Compound, System, Functional, Remark, in-plane IR intensity per cell (x + y) [km/mol]
α-cristobalite SiO2(101) with 4.9 single silanols per nm², "band of the scissor of CH2 bonded to C and O (one mode per cell) at the reacting site after the step O-H* + SiMe3(OEt) → O-SiMe2(OEt)* + CH4, 1.6 nm² cell", PBEsol, "not checked against measurements; the product may have lower forms; rough, from few k-points", 1.7